DFT results

Compound; Symmetry; Method; Heat of formation [eV atom⁻¹]
Au4NaCs3; Pm-3m; PET-MAD-S 1.6 (machine-learned potential); -0.2